crystal	symmetry	system	functional	remark	result
Cd5ZnSe2Te4	P3m1	point defect Cd_Zn[0], 48-atom supercell	DFT-HSE06	-	theoretical maximum bandgap in the neighbourhood of the Fermi energy 1.151 eV; theoretical energy separation between the highest filled and lowest empty states 1.151 eV
TaNbC2	I41/amd	(1 0 1) surface, 11.9 Å thick	DFT-r2SCAN	-	theoretical band gap 0.00 eV
pyrite-type palladium pernitride	Pa-3	point defect Y_Pd, site fraction 1/8	SCAN	doubtful: it includes the strain energy of another functional's geometry	substitution energy -3.62 eV
strontium metavanadate (SrV2O6)	C2/m	(1 1 0) surface, 13.4 Å thick	DFT-PBEsol	-	E_surf 0.50 J/m²
ScZrRu2	Fm-3m	point defect V_Ru[0], 32-atom supercell	DFT-r2SCAN	doubtful: the average over energy may be far from the value at the Fermi level itself, and can even change the other way	D(E) averaged from about 0.4 eV below to about 0.4 eV above EF 0.461 states/eV per atom
CoPt3Ni3	Imm2	(0 1 0) surface, 9.0 Å thick	DFT-PBEsol	-	work function Φ 5.26 eV
rhombohedral potassium niobate	-	point defect Se_O, site fraction 1/21	DFT-HSE06	doubtful: it includes the strain energy of another functional's geometry	substitution energy 4.38 eV
WO3	P63/mcm	P substituting for O (next to 1 W), 1 in 18	DFT-HSE06	-	theoretical energy separation between the highest filled and lowest empty states 0.849 eV; total spin magnetic moment of the cell 1 μ_B; maximum site-projected spin moment 0.499 μ_B